Relaxed structures from a DFT study of interstitial N at the C core of the basal 30° Shockley partial in SiC (P63mc)

They can include metastable forms and reference structures, such as a clean host or a free molecule. Learned potentials proposed many of the starting structures, and made any amorphous part.

The defect in the dipole's cell (C448NSi448, net moment 1 μB), relaxed in r2SCAN:
897
Lattice="19.1785 -20.1684 -0.681 18.2296 20.1684 0.7312 0 0 12.3107" pbc="T T T"
Si 20.816 -2.198 0.13
C 15.393 -0.328 0.084
Si 11.88 0.392 0.133
C 17.27 -17.957 0.195
Si 20.833 -17.329 0.201
C 20.896 -5.352 0.24
Si 19.105 -4.728 0.225
C 19.051 -2.833 0.154
C 24.431 -2.798 0.184
Si 10.255 -2.512 0.22
Si 15.487 -2.22 0.181
Si 26.208 -2.136 0.197
C 15.552 -15.437 0.286
C 20.885 -15.439 0.254
Si 19.112 -14.808 0.262
C 19.14 -12.913 0.291
C 24.493 -12.908 0.32
Si 15.586 -12.294 0.323
Si 20.923 -12.286 0.293
C 15.595 -10.411 0.322
C 20.932 -10.395 0.303
Si 17.37 -9.775 0.3
Si 22.713 -9.758 0.325
C 12.036 -7.908 0.347
C 17.364 -7.882 0.281
C 22.706 -7.857 0.318
Si 15.585 -7.267 0.292
Si 20.918 -7.242 0.283
C 15.564 -5.38 0.262
Si 13.782 -4.768 0.295
Si 24.472 -4.694 0.278
C 13.737 -2.869 0.253
N 10.173 0.107 0.289
C 13.806 -12.909 0.361
Si 26.286 -12.297 0.366
C 10.257 -10.401 0.421
C 26.286 -10.394 0.389
Si 12.038 -9.787 0.37
Si 10.254 -7.307 0.405
Si 26.284 -7.207 0.394
C 10.252 -5.436 0.397
C 26.28 -5.296 0.36
Si 28.07 -9.761 0.456
C 28.066 -7.85 0.48
Si 8.47 -4.818 0.491
Si 29.896 -4.696 0.545
C 8.474 -2.946 0.543
C 31.674 -5.347 0.599
C 29.94 -2.8 0.605
C 3.224 -2.843 0.669
Si 5.003 -2.218 0.653
Si 31.754 -2.191 0.692
C 5.076 -0.321 0.761
C 31.88 -0.297 0.839
Si 3.325 0.317 0.784
Si 35.422 0.321 0.841
Si 8.561 0.401 0.759
Si 30.142 0.343 0.911
C 3.422 2.208 0.883
C 30.202 2.24 1.025
Si 33.739 2.843 0.963
Si 7.012 2.854 0.969
C 7.066 4.732 1.01
Si 5.287 5.364 0.973
C 8.781 2.236 1.055
Si 28.479 2.968 1.141
Si 10.696 5.314 1.136
Si 32.017 5.37 1.068
C 10.689 7.226 1.132
C 28.49 4.823 1.161
Si 26.709 5.416 1.239
C 26.708 7.292 1.229
Si 12.473 7.863 1.213
Si 28.488 7.896 1.169
C 12.465 9.762 1.221
Si 24.925 10.392 1.223
C 24.928 12.272 1.217
C 24.997 2.251 1.315
C 12.502 4.718 1.276
C 23.181 4.751 1.321
Si 16.077 5.355 1.332
Si 21.403 5.372 1.343
C 16.052 7.251 1.288
C 21.383 7.264 1.31
Si 17.828 7.879 1.306
Si 23.153 7.894 1.283
C 17.819 9.768 1.294
C 23.148 9.773 1.263
Si 14.25 10.395 1.265
Si 19.597 10.4 1.292
C 14.254 12.295 1.284
C 19.604 12.294 1.299
Si 12.473 12.927 1.251
Si 17.829 12.917 1.309
Si 23.16 12.907 1.266
C 17.854 14.807 1.341
C 23.177 14.792 1.297
Si 16.083 15.44 1.341
Si 21.413 15.432 1.337
Si 25.072 0.352 1.436
C 14.347 2.199 1.429
C 19.706 2.216 1.428
Si 12.54 2.833 1.373
Si 17.918 2.839 1.428
Si 23.222 2.863 1.371
C 17.865 4.728 1.36
C 16.134 17.335 1.403
Si 17.924 17.965 1.42
C 23.341 -0.297 1.525
Si 19.806 0.321 1.533
C 18.004 19.86 1.5
C 18.058 -0.32 1.572
Si 14.467 0.302 1.606
C 19.93 -17.957 1.726
Si 18.166 -17.328 1.742
C 16.391 -2.847 1.721
C 21.729 -2.821 1.692
Si 18.148 -2.209 1.68
Si 23.5 -2.18 1.688
C 12.685 -0.343 1.7
C 18.214 -15.439 1.796
Si 16.446 -14.807 1.824
Si 21.786 -14.808 1.804
C 21.815 -12.91 1.832
Si 18.251 -12.29 1.835
C 18.26 -10.402 1.839
Si 20.038 -9.766 1.839
C 14.697 -7.887 1.84
C 20.031 -7.87 1.824
Si 18.248 -7.253 1.813
C 18.225 -5.365 1.775
C 23.581 -5.332 1.819
Si 16.441 -4.741 1.783
Si 21.781 -4.716 1.773
C 27.207 -2.719 1.816
Si 12.826 -2.231 1.777
C 16.471 -12.916 1.854
Si 12.925 -12.282 1.911
Si 23.601 -12.283 1.857
C 12.929 -10.406 1.901
C 23.608 -10.388 1.873
Si 14.704 -9.778 1.862
Si 25.392 -9.753 1.918
C 25.387 -7.842 1.923
Si 12.916 -7.277 1.872
Si 23.597 -7.227 1.862
C 12.899 -5.391 1.852
Si 11.121 -4.777 1.92
Si 27.191 -4.652 1.905
C 11.069 -2.845 1.89
Si 9.364 -9.785 1.968
C 9.361 -7.911 1.951
Si 7.587 -7.289 2.018
Si 28.965 -7.219 2.037
C 7.594 -5.417 2.042
C 28.976 -5.314 2.053
Si 5.839 -4.751 2.103
Si 7.662 -2.249 2.117
Si 29.052 -2.159 2.145
Si 32.582 -4.72 2.162
C 5.877 -2.854 2.166
C 32.633 -2.823 2.23
Si 2.349 -2.206 2.219
Si 34.433 -2.2 2.269
C 2.42 -0.311 2.301
C 7.762 -0.343 2.261
Si 0.667 0.321 2.321
Si 5.986 0.304 2.313
Si 27.635 0.548 2.347
C 34.522 -0.305 2.369
Si 32.763 0.329 2.404
Si 4.328 2.833 2.444
C 29.274 -0.293 2.456
C 6.102 2.195 2.466
C 32.845 2.218 2.497
C 4.385 4.726 2.496
Si 9.763 2.768 2.65
Si 31.092 2.858 2.566
C 9.79 4.676 2.647
C 31.125 4.746 2.613
Si 7.994 5.331 2.573
C 8.005 7.238 2.593
C 27.619 2.367 2.704
Si 29.37 5.413 2.692
C 29.377 7.289 2.7
Si 9.792 7.861 2.662
C 9.787 9.765 2.685
Si 25.851 2.915 2.824
C 25.826 4.788 2.797
Si 13.399 5.348 2.813
Si 24.053 5.394 2.844
C 13.377 7.246 2.77
C 24.042 7.279 2.819
Si 15.156 7.874 2.816
Si 20.493 7.884 2.846
Si 25.817 7.897 2.774
C 15.145 9.765 2.81
C 20.486 9.771 2.829
C 25.814 9.77 2.754
Si 11.57 10.4 2.75
Si 16.927 10.398 2.831
Si 22.262 10.401 2.807
C 11.57 12.306 2.775
C 16.933 12.294 2.843
C 22.268 12.29 2.808
Si 15.154 12.919 2.833
Si 20.496 12.916 2.838
C 11.598 2.153 2.895
C 22.355 2.229 2.93
C 15.192 4.721 2.874
C 20.526 4.736 2.894
Si 18.745 5.362 2.892
C 18.72 7.257 2.852
C 15.18 14.81 2.864
C 20.518 14.803 2.87
Si 18.751 15.437 2.889
C 18.797 17.331 2.949
C 26.053 -0.247 2.99
Si 22.445 0.335 3.045
C 17.04 2.208 2.978
Si 15.244 2.83 2.955
Si 20.576 2.848 2.952
C 15.411 -0.333 3.133
C 20.699 -0.311 3.091
Si 17.154 0.312 3.09
C 19.049 -2.833 3.233
Si 15.49 -2.223 3.247
Si 20.813 -2.198 3.21
C 17.269 -17.957 3.272
Si 20.83 -17.329 3.28
C 20.884 -15.438 3.332
Si 19.111 -14.808 3.34
C 15.564 -5.378 3.336
C 20.895 -5.352 3.319
Si 19.104 -4.728 3.303
C 13.739 -2.867 3.309
C 24.447 -2.786 3.261
Si 26.236 -2.117 3.28
Si 11.789 0.264 3.288
C 15.553 -15.436 3.363
C 13.807 -12.909 3.439
C 19.14 -12.912 3.369
C 24.497 -12.915 3.397
Si 15.586 -12.292 3.399
Si 20.923 -12.286 3.372
Si 26.287 -12.298 3.445
C 15.594 -10.408 3.396
C 20.931 -10.395 3.381
Si 12.037 -9.782 3.445
Si 17.37 -9.773 3.377
Si 22.712 -9.758 3.405
C 12.034 -7.9 3.423
C 17.363 -7.88 3.357
C 22.705 -7.858 3.397
Si 15.584 -7.264 3.369
Si 20.918 -7.242 3.361
C 26.282 -5.296 3.436
Si 13.784 -4.76 3.368
Si 24.479 -4.687 3.355
C 10.257 -10.398 3.498
C 26.287 -10.395 3.467
Si 28.07 -9.761 3.534
Si 10.252 -7.296 3.471
Si 26.285 -7.207 3.471
C 10.247 -5.424 3.469
C 28.067 -7.85 3.558
Si 8.477 -4.794 3.573
Si 29.894 -4.697 3.628
C 8.473 -2.915 3.637
Si 10.226 -2.313 3.553
C 31.673 -5.347 3.677
C 3.219 -2.843 3.741
C 29.937 -2.802 3.695
Si 4.997 -2.218 3.724
Si 31.749 -2.186 3.777
C 5.062 -0.322 3.818
Si 3.316 0.317 3.85
C 31.861 -0.293 3.935
Si 8.582 0.275 3.874
Si 35.423 0.322 3.919
Si 30.102 0.351 4.006
C 3.418 2.208 3.961
Si 7.027 2.814 4.041
Si 33.739 2.844 4.04
C 10.213 -0.504 4.143
C 8.807 2.151 4.112
C 30.205 2.238 4.109
C 7.078 4.706 4.087
Si 5.295 5.352 4.051
Si 32.018 5.37 4.146
Si 28.474 2.924 4.228
C 28.485 4.799 4.243
Si 10.701 5.313 4.212
C 10.692 7.225 4.211
Si 28.488 7.899 4.246
C 12.503 4.697 4.338
Si 26.712 5.411 4.317
C 26.709 7.289 4.307
Si 12.474 7.864 4.292
C 12.465 9.762 4.299
C 23.148 9.773 4.341
Si 14.25 10.395 4.343
Si 24.925 10.393 4.301
C 24.927 12.274 4.294
Si 12.473 12.927 4.329
Si 23.158 12.907 4.342
C 24.997 2.26 4.389
Si 12.535 2.802 4.429
Si 23.223 2.865 4.446
C 17.865 4.727 4.439
C 23.181 4.752 4.399
Si 16.077 5.353 4.411
Si 21.404 5.372 4.42
C 16.053 7.25 4.366
C 21.383 7.264 4.387
Si 17.828 7.878 4.385
Si 23.153 7.894 4.36
C 17.818 9.768 4.372
Si 19.597 10.4 4.37
C 14.254 12.296 4.362
C 19.604 12.293 4.377
Si 17.829 12.917 4.387
C 17.854 14.806 4.419
C 23.174 14.791 4.371
Si 16.083 15.44 4.419
Si 21.41 15.432 4.412
Si 25.112 0.369 4.497
C 14.356 2.195 4.496
C 19.704 2.216 4.507
Si 17.917 2.837 4.507
C 16.134 17.335 4.48
Si 17.924 17.965 4.498
C 23.361 -0.288 4.586
Si 19.798 0.32 4.614
C 18.003 19.86 4.58
C 12.847 -0.365 4.741
C 18.044 -0.32 4.654
Si 14.537 0.299 4.66
C 19.931 -17.959 4.805
Si 18.166 -17.329 4.821
Si 21.784 -4.715 4.85
C 16.384 -2.844 4.799
C 21.733 -2.819 4.767
Si 18.143 -2.209 4.758
Si 23.505 -2.173 4.761
C 18.215 -15.44 4.874
Si 16.445 -14.807 4.902
Si 21.787 -14.808 4.881
C 16.471 -12.914 4.931
C 21.816 -12.911 4.909
Si 18.251 -12.29 4.912
Si 23.605 -12.289 4.934
C 18.259 -10.402 4.916
Si 14.708 -9.782 4.94
Si 20.038 -9.767 4.917
C 14.707 -7.898 4.917
C 20.029 -7.871 4.901
Si 12.931 -7.293 4.95
Si 18.246 -7.253 4.891
Si 23.597 -7.227 4.938
C 12.929 -5.425 4.928
C 18.223 -5.364 4.853
C 23.582 -5.332 4.893
Si 16.437 -4.739 4.861
C 27.198 -2.729 4.897
Si 12.874 -2.263 4.859
Si 12.925 -12.28 4.987
C 12.93 -10.403 4.977
C 23.609 -10.392 4.951
Si 9.365 -9.78 5.044
Si 25.393 -9.754 4.996
C 9.363 -7.902 5.025
C 25.388 -7.843 5
Si 11.155 -4.845 4.991
Si 27.188 -4.655 4.983
C 11.167 -3.013 4.973
Si 7.588 -7.284 5.092
Si 28.965 -7.221 5.115
C 7.59 -5.409 5.115
C 28.973 -5.318 5.132
Si 5.829 -4.757 5.18
Si 32.584 -4.721 5.239
C 5.844 -2.869 5.244
Si 7.603 -2.251 5.198
Si 29.023 -2.147 5.224
C 32.638 -2.826 5.306
Si 2.354 -2.207 5.298
Si 34.435 -2.2 5.346
C 7.612 -0.357 5.322
C 2.431 -0.311 5.383
C 34.529 -0.306 5.444
Si 0.671 0.319 5.402
Si 5.925 0.307 5.387
C 29.162 -0.263 5.517
Si 32.775 0.33 5.473
C 6.098 2.193 5.542
Si 4.33 2.836 5.521
C 32.849 2.219 5.575
Si 31.096 2.861 5.64
C 4.386 4.725 5.574
Si 8.002 5.317 5.648
Si 9.799 2.745 5.705
C 9.797 4.659 5.716
C 31.127 4.748 5.69
C 8.008 7.229 5.67
Si 9.793 7.857 5.739
C 27.59 2.37 5.778
Si 29.372 5.416 5.761
C 13.374 7.235 5.846
C 29.378 7.29 5.773
C 9.787 9.762 5.763
C 25.816 9.772 5.831
Si 11.569 10.399 5.828
C 10.247 -0.524 5.897
Si 25.836 2.926 5.899
C 25.821 4.795 5.876
Si 13.393 5.331 5.887
Si 24.05 5.398 5.922
C 18.721 7.256 5.93
C 24.041 7.281 5.897
Si 15.154 7.869 5.893
Si 20.494 7.884 5.924
Si 25.817 7.898 5.851
C 15.144 9.763 5.887
C 20.486 9.771 5.907
Si 16.926 10.397 5.908
Si 22.262 10.401 5.885
C 11.569 12.306 5.853
C 16.933 12.293 5.921
C 22.268 12.291 5.885
Si 15.154 12.918 5.911
Si 20.496 12.916 5.916
C 15.181 14.809 5.942
C 20.519 14.803 5.948
C 25.947 -0.285 6.046
C 11.638 2.154 5.96
C 22.359 2.229 6.007
Si 15.235 2.825 6.032
Si 20.578 2.847 6.03
C 15.19 4.716 5.952
C 20.528 4.736 5.971
Si 18.746 5.362 5.969
Si 18.751 15.438 5.967
C 18.799 17.332 6.027
Si 22.456 0.335 6.114
Si 27.589 0.552 6.141
C 17.035 2.207 6.057
C 15.399 -0.331 6.237
C 20.706 -0.311 6.166
Si 11.872 0.261 6.194
Si 17.147 0.312 6.184
C 19.051 -2.833 6.309
C 24.431 -2.798 6.34
Si 15.494 -2.221 6.336
Si 20.816 -2.198 6.286
C 17.269 -17.958 6.351
Si 20.834 -17.331 6.358
C 15.552 -15.437 6.441
C 20.887 -15.441 6.41
Si 19.113 -14.809 6.418
C 19.141 -12.913 6.446
Si 20.925 -12.288 6.449
C 17.363 -7.881 6.436
Si 15.584 -7.265 6.447
Si 20.918 -7.242 6.438
C 15.565 -5.38 6.417
C 20.897 -5.352 6.395
Si 19.105 -4.728 6.38
Si 24.473 -4.694 6.433
C 13.747 -2.87 6.407
Si 26.208 -2.136 6.352
C 13.806 -12.909 6.516
C 24.501 -12.923 6.475
Si 15.585 -12.292 6.478
C 15.594 -10.408 6.476
C 20.932 -10.396 6.459
C 26.287 -10.399 6.544
Si 12.038 -9.784 6.523
Si 17.37 -9.774 6.455
Si 22.713 -9.76 6.481
C 12.035 -7.902 6.501
C 22.706 -7.858 6.474
Si 26.284 -7.207 6.55
C 10.249 -5.432 6.547
C 26.28 -5.296 6.515
Si 13.785 -4.764 6.45
Si 10.253 -2.336 6.453
C 10.258 -10.401 6.573
Si 28.07 -9.762 6.611
C 28.066 -7.851 6.636
Si 10.252 -7.301 6.554
Si 8.481 -4.794 6.64
Si 29.896 -4.696 6.701
C 8.489 -2.914 6.683
C 31.674 -5.347 6.755
C 3.221 -2.844 6.824
C 29.941 -2.8 6.76
Si 4.998 -2.221 6.809
Si 31.754 -2.191 6.847
Si 8.67 0.243 6.767
C 5.07 -0.326 6.919
Si 3.324 0.314 6.943
C 31.881 -0.297 6.994
Si 35.421 0.321 6.998
C 3.425 2.205 7.04
Si 30.142 0.343 7.066
Si 7.053 2.789 7.109
Si 33.739 2.843 7.118
Si 5.304 5.341 7.128
C 8.852 2.113 7.164
C 30.202 2.24 7.181
C 7.091 4.688 7.162
Si 32.017 5.37 7.223
Si 7.111 7.865 7.203
Si 28.479 2.968 7.297
C 28.49 4.823 7.317
Si 10.698 5.302 7.289
C 10.69 7.217 7.288
Si 28.488 7.896 7.323
C 12.498 4.687 7.42
Si 26.709 5.416 7.394
C 16.053 7.249 7.442
C 26.708 7.292 7.384
Si 12.473 7.86 7.367
Si 23.153 7.894 7.438
C 12.464 9.76 7.375
C 17.818 9.767 7.449
C 23.148 9.774 7.418
Si 14.249 10.394 7.42
Si 19.597 10.4 7.448
Si 24.925 10.393 7.377
C 14.254 12.295 7.44
C 24.927 12.274 7.369
Si 12.473 12.927 7.407
Si 23.158 12.906 7.421
C 24.997 2.251 7.47
Si 12.526 2.787 7.513
Si 23.222 2.863 7.527
C 17.865 4.727 7.515
C 23.181 4.751 7.477
Si 16.078 5.352 7.486
Si 21.403 5.372 7.498
C 21.383 7.264 7.465
Si 17.828 7.878 7.462
C 19.604 12.293 7.455
Si 17.829 12.917 7.465
C 17.854 14.806 7.497
C 23.174 14.79 7.452
Si 16.083 15.44 7.497
Si 21.411 15.431 7.492
Si 25.072 0.352 7.592
C 14.342 2.189 7.579
C 19.705 2.216 7.583
Si 17.917 2.838 7.583
C 16.134 17.335 7.559
Si 17.924 17.965 7.577
C 18.054 -0.321 7.731
C 23.341 -0.297 7.681
Si 14.458 0.295 7.748
Si 19.804 0.321 7.691
C 18.003 19.86 7.659
C 21.729 -2.821 7.848
Si 18.149 -2.21 7.836
Si 23.5 -2.181 7.844
C 12.68 -0.361 7.832
C 19.932 -17.959 7.882
Si 18.167 -17.33 7.898
C 18.226 -5.365 7.93
Si 16.443 -4.741 7.939
Si 21.781 -4.716 7.929
C 16.394 -2.847 7.878
Si 12.837 -2.249 7.937
C 18.215 -15.44 7.951
Si 16.446 -14.808 7.979
Si 21.793 -14.814 7.958
C 16.472 -12.917 8.007
C 21.819 -12.914 7.987
Si 18.252 -12.291 7.989
Si 23.606 -12.291 8.011
C 18.261 -10.403 7.993
C 23.609 -10.393 8.027
Si 14.705 -9.78 8.017
Si 20.039 -9.767 7.993
C 14.699 -7.89 7.995
C 20.031 -7.871 7.978
Si 12.919 -7.282 8.028
Si 18.249 -7.253 7.968
Si 23.597 -7.227 8.017
C 12.904 -5.398 8.007
C 23.581 -5.332 7.974
C 11.088 -2.888 8.033
C 27.207 -2.719 7.972
Si 12.925 -12.283 8.065
C 12.93 -10.407 8.054
Si 9.363 -9.79 8.119
Si 25.393 -9.755 8.073
C 9.359 -7.919 8.097
C 25.387 -7.844 8.078
Si 11.124 -4.797 8.062
Si 27.191 -4.652 8.06
Si 7.589 -7.287 8.166
Si 28.965 -7.22 8.192
C 7.597 -5.412 8.188
C 28.976 -5.315 8.208
Si 5.839 -4.754 8.256
Si 32.582 -4.72 8.318
C 5.877 -2.86 8.319
Si 7.664 -2.267 8.27
Si 29.052 -2.159 8.301
C 32.633 -2.824 8.385
Si 2.352 -2.208 8.377
Si 34.433 -2.2 8.425
C 7.818 -0.373 8.368
Si 6.028 0.288 8.446
C 2.426 -0.312 8.462
C 34.521 -0.306 8.525
Si 0.67 0.319 8.48
Si 27.635 0.548 8.503
C 29.274 -0.293 8.611
Si 32.763 0.328 8.56
C 6.13 2.176 8.616
Si 4.347 2.822 8.596
C 32.845 2.218 8.653
Si 31.092 2.858 8.722
C 4.396 4.715 8.651
Si 8.003 5.312 8.726
C 8.008 7.226 8.748
Si 9.789 2.728 8.793
C 9.793 4.648 8.794
C 31.125 4.746 8.768
Si 29.37 5.413 8.848
Si 9.792 7.856 8.816
C 9.786 9.761 8.84
C 27.619 2.366 8.86
C 13.376 7.24 8.919
C 29.377 7.289 8.854
Si 25.816 7.896 8.929
C 25.813 9.768 8.908
Si 11.569 10.398 8.905
C 11.569 12.305 8.93
Si 25.851 2.915 8.979
C 15.191 4.716 9.026
C 20.526 4.736 9.049
C 25.826 4.788 8.952
Si 13.396 5.341 8.957
Si 18.745 5.362 9.047
Si 24.053 5.394 8.999
C 18.72 7.256 9.007
C 24.041 7.278 8.975
Si 15.155 7.871 8.969
Si 20.493 7.884 9.002
C 15.145 9.764 8.965
C 20.486 9.77 8.985
Si 16.926 10.397 8.986
Si 22.262 10.401 8.963
C 16.933 12.294 8.999
C 22.268 12.29 8.963
Si 15.154 12.918 8.988
Si 20.496 12.915 8.994
C 15.179 14.81 9.02
C 20.519 14.802 9.026
Si 18.751 15.437 9.045
C 26.053 -0.247 9.145
C 11.614 2.135 9.059
C 17.037 2.207 9.131
C 22.355 2.229 9.085
Si 15.24 2.825 9.106
Si 20.576 2.847 9.108
C 18.799 17.331 9.105
C 20.698 -0.311 9.247
Si 17.142 0.311 9.247
Si 22.444 0.335 9.201
C 15.389 -0.334 9.293
C 17.27 -17.957 9.427
Si 20.838 -17.333 9.433
C 19.049 -2.834 9.39
C 24.447 -2.786 9.416
Si 15.491 -2.223 9.404
Si 20.813 -2.198 9.366
Si 26.236 -2.117 9.436
Si 11.813 0.245 9.415
C 15.553 -15.437 9.518
C 20.888 -15.442 9.486
Si 19.113 -14.81 9.494
C 19.141 -12.914 9.524
Si 20.924 -12.288 9.526
C 15.595 -10.412 9.55
C 20.932 -10.396 9.536
Si 17.37 -9.775 9.532
C 17.365 -7.882 9.512
Si 15.586 -7.268 9.524
Si 20.918 -7.243 9.516
C 15.567 -5.381 9.492
C 20.895 -5.352 9.474
Si 13.787 -4.768 9.526
Si 19.104 -4.729 9.459
Si 24.479 -4.687 9.51
C 13.747 -2.868 9.471
C 13.807 -12.91 9.593
C 24.5 -12.92 9.553
Si 15.586 -12.294 9.553
C 26.287 -10.397 9.621
Si 12.039 -9.789 9.599
Si 22.713 -9.759 9.558
C 12.036 -7.911 9.577
C 22.705 -7.859 9.551
Si 10.249 -7.319 9.619
Si 26.285 -7.207 9.626
C 10.242 -5.46 9.608
C 26.282 -5.296 9.591
Si 10.25 -2.414 9.642
C 10.256 -10.4 9.652
Si 28.07 -9.762 9.688
C 28.066 -7.85 9.712
Si 8.474 -4.814 9.729
C 31.673 -5.348 9.833
Si 29.894 -4.698 9.783
C 8.477 -2.94 9.79
C 3.227 -2.842 9.898
C 29.936 -2.802 9.85
Si 5.01 -2.221 9.881
Si 31.749 -2.187 9.932
C 5.102 -0.324 9.97
Si 8.621 0.242 10.006
Si 3.34 0.313 10.004
C 10.258 -0.618 10.145
C 31.86 -0.293 10.09
Si 35.424 0.321 10.075
C 3.431 2.204 10.114
Si 30.102 0.351 10.162
Si 7.048 2.799 10.197
Si 33.74 2.844 10.195
C 7.087 4.695 10.243
Si 5.301 5.345 10.207
C 8.834 2.122 10.264
C 30.205 2.238 10.265
Si 32.018 5.37 10.3
Si 7.11 7.867 10.279
Si 28.474 2.924 10.383
C 28.485 4.798 10.398
Si 10.698 5.306 10.365
C 10.69 7.221 10.363
Si 12.473 7.86 10.443
Si 28.487 7.898 10.401
C 24.929 12.273 10.446
C 24.997 2.26 10.544
C 12.506 4.71 10.485
Si 26.711 5.41 10.472
C 16.051 7.249 10.52
C 21.383 7.264 10.542
C 26.709 7.289 10.462
Si 17.827 7.878 10.539
Si 23.153 7.894 10.515
C 12.465 9.76 10.453
C 17.818 9.767 10.527
C 23.149 9.773 10.496
Si 14.249 10.394 10.498
Si 19.597 10.4 10.525
Si 24.926 10.392 10.454
C 14.254 12.295 10.517
C 19.604 12.293 10.533
Si 12.473 12.927 10.484
Si 17.829 12.917 10.543
Si 23.16 12.907 10.497
C 23.177 14.791 10.527
Si 12.549 2.825 10.58
Si 23.223 2.864 10.601
C 17.863 4.726 10.594
C 23.18 4.752 10.554
Si 16.075 5.352 10.564
Si 21.403 5.372 10.575
C 17.855 14.806 10.575
Si 16.083 15.44 10.574
Si 21.414 15.432 10.568
C 16.135 17.335 10.636
C 23.362 -0.289 10.741
Si 25.112 0.369 10.652
C 14.359 2.197 10.652
C 19.702 2.216 10.662
Si 17.914 2.836 10.661
Si 17.925 17.965 10.654
C 18.004 19.86 10.736
C 18.039 -0.32 10.809
Si 14.514 0.301 10.828
Si 19.795 0.32 10.768
C 21.733 -2.819 10.923
Si 18.142 -2.209 10.915
Si 23.505 -2.173 10.916
C 12.795 -0.346 10.942
C 19.934 -17.959 10.958
Si 18.168 -17.33 10.975
C 18.216 -15.44 11.028
Si 21.787 -14.808 11.035
Si 18.247 -7.254 11.046
C 18.223 -5.365 11.009
C 23.582 -5.332 11.048
Si 16.437 -4.74 11.017
Si 21.783 -4.715 11.005
C 16.382 -2.844 10.957
Si 12.86 -2.272 11.016
Si 16.446 -14.808 11.057
C 16.471 -12.916 11.086
C 21.815 -12.91 11.064
Si 12.925 -12.283 11.142
Si 18.251 -12.291 11.067
Si 23.602 -12.285 11.087
C 12.931 -10.407 11.133
C 18.26 -10.403 11.071
C 23.608 -10.389 11.104
Si 14.713 -9.79 11.095
Si 20.038 -9.767 11.071
Si 25.393 -9.753 11.15
C 14.716 -7.911 11.072
C 20.03 -7.871 11.056
Si 12.943 -7.317 11.105
Si 23.597 -7.227 11.093
C 12.95 -5.461 11.084
Si 11.175 -4.922 11.123
Si 27.188 -4.655 11.138
C 11.207 -3.13 11.058
C 27.198 -2.73 11.053
Si 9.365 -9.785 11.201
C 9.364 -7.908 11.183
C 25.388 -7.842 11.155
Si 7.588 -7.293 11.248
Si 28.965 -7.221 11.27
C 7.589 -5.423 11.271
C 28.973 -5.318 11.287
Si 5.834 -4.755 11.336
Si 32.584 -4.721 11.394
C 5.86 -2.864 11.401
Si 7.631 -2.247 11.368
Si 29.023 -2.147 11.379
C 32.638 -2.826 11.461
Si 2.358 -2.207 11.453
Si 34.435 -2.2 11.501
C 2.44 -0.311 11.533
C 7.678 -0.342 11.52
Si 5.959 0.307 11.548
C 10.263 -0.913 11.645
C 34.528 -0.306 11.599
Si 0.676 0.319 11.554
Si 32.774 0.33 11.628
C 29.162 -0.263 11.672
C 6.105 2.2 11.701
C 32.849 2.219 11.73
Si 4.333 2.836 11.675
C 4.386 4.727 11.729
Si 31.096 2.861 11.796
C 31.127 4.748 11.845
Si 8 5.325 11.804
C 8.006 7.235 11.825
C 27.59 2.37 11.933
Si 9.798 2.745 11.883
C 9.793 4.666 11.873
Si 29.371 5.415 11.917
C 29.378 7.29 11.929
Si 9.792 7.859 11.893
C 9.787 9.764 11.917
C 25.82 4.794 12.031
Si 13.394 5.34 12.042
C 13.374 7.24 12
Si 15.154 7.871 12.048
Si 25.817 7.898 12.006
C 15.144 9.764 12.043
C 25.815 9.771 11.986
Si 11.57 10.399 11.983
Si 22.263 10.401 12.04
C 11.57 12.305 12.008
C 22.27 12.291 12.041
C 11.679 2.247 12.123
Si 25.836 2.926 12.054
C 15.188 4.719 12.108
C 20.527 4.736 12.126
Si 18.745 5.362 12.124
Si 24.05 5.398 12.077
C 18.721 7.256 12.085
C 24.04 7.281 12.052
Si 20.493 7.884 12.079
C 20.486 9.771 12.062
Si 16.926 10.397 12.064
C 16.933 12.293 12.077
Si 15.154 12.918 12.066
Si 20.497 12.916 12.071
C 15.18 14.809 12.097
C 20.521 14.804 12.103
Si 18.753 15.438 12.123
C 25.947 -0.285 12.201
C 17.035 2.208 12.213
C 22.359 2.229 12.162
Si 15.237 2.829 12.189
Si 20.578 2.847 12.185
C 18.801 17.333 12.182
C 20.706 -0.311 12.319
Si 17.144 0.312 12.339
Si 22.456 0.335 12.268
Si 27.589 0.552 12.297
